| Formula | Symmetry | Case | Theory | Computed electronic band gap [eV] |
|---|---|---|---|---|
| Sc3SiTe2 | C2/m | (010) surface, 12.0 Å film | HSE12 | 0.0 |
| NiPtSi4 | P4/mmm | - | HSE | 0.0 |
| Ti2PtNiAl2 | P-6m2 | (11-20) surface, 8.7 Å film | GGA-PBEsol | 0.0 |
| Zr2ZnSi | Amm2 | (010) surface, 5.7 Å film | DFT-LDA | 0.0 |
| monoclinic VMo<sub>2</sub> (001) surface | P2<sub>1</sub>/m, no. 11 | 14.9 Å film | r²SCAN+SOC | 0.0 |
| orthorhombic CaCu<sub>2</sub>O<sub>3</sub> (100) surface | Pmmn, no. 59 | 8.1 Å film | r²SCAN | 0.5 |
| rhombohedral Mg<sub>3</sub>TiRh<sub>4</sub> (10-10) surface | R-3m, no. 166 | 3.8 Å film | HSE | 0.0 |
| Sc4GaC2Sb | P-6m2 | (11-20) surface, 8.3 Å film | GGA-PBEsol | 0.0 |
| MnNi<sub>2</sub> | - | (001)-oriented film, about 11 Å thick ({100} on the underlying cubic axes), with Pd for the outermost Mn | r²SCAN | 0.0 |
| tetragonal Ta<sub>3</sub>Ti<sub>3</sub>In<sub>2</sub> | I4mm, no. 107 | - | HISS | 0.0 |
| tetragonal MgCdSTe | P4/mmm, no. 123 | - | GGA-PBEsol | 0.0 |
| cubic Ti<sub>2</sub>Ru<sub>6</sub>B | Fm-3m, no. 225 | - | r²SCAN | 0.0 |
| Ag2GeS2Se | Cmc21 | - | DFT-LDA | 0.3 |
| trigonal Ca<sub>2</sub>MnI<sub>6</sub> | P-31m, no. 162 | - | HSE | 4.1 |
| orthorhombic CsHg<sub>2</sub>GaSe<sub>4</sub> (001) surface | I222, no. 23 | 13.7 Å film | r²SCAN | 1.9 |
| tetragonal Ta<sub>3</sub>Ru<sub>4</sub>Al | P4/mmm, no. 123 | - | r²SCAN | 0.0 |